DFT-r2SCAN run on 1T-platinum disulfide finished: shear modulus of elasticity = 23 GPa, Young's modulus = 57 GPa
DFT-r2SCAN run on Ag2CdSnSe3S(001) (space group Cm) (remark: may be polar) finished: surface formation energy = 0.76 J m-2
r2SCAN+rVV10 run on titanium tin oxide TiSn2O6 (space group P4_2/mnm) finished: average volume per atom = 11.5 Å³ per atom
DFT-r2SCAN run on intermetallic Ti5Hg3 (space group Cmmm) finished: theoretical density = 9.52 g/cc, formation energy ΔEcp relative to the most competing phases = 48 meV/atom, atomisation energy per atom = 3.19 eV/atom, D(EF) = 0.64 per eV per atom
band alignment (HSE06, as a correction to r2SCAN+rVV10) run on stannite CuZn2GaSe4(110) finished: HSE06 driving force for photocatalytic H₂ evolution at pH 7 = 0.01 eV, depth of the valence band edge below the water oxidation level at pH 7 with the HSE06 hybrid functional = 0.61 eV, min(HER margin, OER margin) at pH = 7 (HSE06, most stable surface) = 0.01 eV
DFT-r2SCAN run on GdY3Te4I4 (space group Cmm2) finished: compression modulus = 14 GPa
DFT-r2SCAN run on CdGaSbTe(01-15) (space group R3m) (remark: may be polar) finished: surface formation energy = 0.48 J m-2
the study of a defect (r2SCAN, against HSE06's band edges) run on aluminum tin oxide Al4SnO7 (space group Pmn2_1), interstitial I (I(i)) finished: defect formation energy at mid-gap under the most favorable growth conditions = 3.71 eV, interstitial formation energy at mid-gap (elemental reference) = 2.65 eV
DFT-r2SCAN run on intermetallic CaMg11Pd (space group C2/m) finished: E_form = -0.14 eV/atom
r2SCANh run on PbZn15Ge16O48 (space group R3) finished: net magnetization = 0.00 Bohr magnetons per atom
DFT-HSE06 run on calcium zinc oxide Ca4ZnO5 (space group I4) finished: calculated Eg (direct) = 5.01 eV
DFT-r2SCAN run on Zr5O2N5 (space group C2/m) finished: theoretical density = 6.45 g/cc, formation energy ΔEcp relative to the most competing phases = 58 meV/atom, atomisation energy per atom = 7.11 eV/atom, D(EF) = 0.09 per eV per atom
DFT-r2SCAN run on lanthanum ruthenium aluminum boride LaRu2Al2B (space group P4/mmm), (001)-oriented surface (remark: on the La side of (001), with the saddle 0.64 eV below the gas) finished: energy barrier for dissociating gaseous H2O on the surface (r²SCAN) = 0.00 eV
DFT-r2SCAN run on LiYB (space group Cmcm) finished: compression modulus = 33 GPa
DFT (LDA) run on Zr6CN (space group P-31c) finished: shear modulus of elasticity = 59 GPa, Young's modulus = 156 GPa
a fit to the RPA's screening (on r2SCAN's bands) run on langasite-type La3Ga5HfO14 finished: inverse screening radius = 1.41 Å⁻¹
r2SCAN+rVV10 run on intermetallic Sr3Mg7Sn4 (space group C2/m) finished: net magnetization = 0.00 Bohr magnetons per atom
r2SCAN+rVV10 run on Nd2TeS2 (space group Pnma) finished: compression modulus = 71 GPa
r2SCAN+rVV10 run on Al2GeTe (space group I-42d) finished: theoretical density = 3.98 g/cc, formation energy ΔEcp relative to the most competing phases = -1 meV/atom, atomisation energy per atom = 3.76 eV/atom
DFT-HSE06 run on Lu2CdSe4 (space group Fd-3m) finished: calculated Eg (direct) = 1.51 eV, calculated band gap with SOC = 1.34 eV
DFT-r2SCAN run on C15 PrNi2 finished: theoretical density = 8.82 g/cc, formation energy ΔEcp relative to the most competing phases = 32 meV/atom, D(EF) = 0.43 per eV per atom
r2SCAN+U run on scandium tungsten oxide ScWO4 (space group P-1) (remark: the magnetic order is undecided) finished: net magnetization = 0.17 Bohr magnetons per atom
r2SCAN+rVV10 run on PbPo2(111) (space group I4/mcm) finished: surface formation energy = 0.37 J m-2
r2SCAN+rVV10 run on potassium vanadium telluride KV2Te3 (space group R-3m), (10-17)-oriented surface finished: surface formation energy = 0.55 J m-2
DFT-r2SCAN run on lithium samarium tungstate(100) (space group P-1) finished: surface formation energy = 0.52 J m-2
DFT-r2SCAN run on LiAl12 (space group I4/mmm), (112) surface finished: work function = 4.10 eV
DFT-r2SCAN run on Ba2CuSi (space group R3m) finished: theoretical density = 4.08 g/cc, formation energy ΔEcp relative to the most competing phases = 18 meV/atom, atomisation energy per atom = 3.48 eV/atom, D(EF) = 0.63 per eV per atom
DFT-r2SCAN run on Sc8As3Se4 (space group C2/m) finished: E_form = -1.61 eV/atom
DFT-HSE06 run on SrPH (space group R3m) finished: E_form = -0.83 eV/atom
r2SCAN+rVV10 run on ordered BeTe0.75Se0.25 (space group I-42m) finished: shear modulus of elasticity = 46 GPa, Young's modulus = 112 GPa
DFT-r2SCAN run on intermetallic ThCu2Zn9 (space group I4_1/amd) finished: E_form = -0.26 eV/atom
DFT-r2SCAN run on In5Pb (space group Cmmm) finished: E_form = 0.01 eV/atom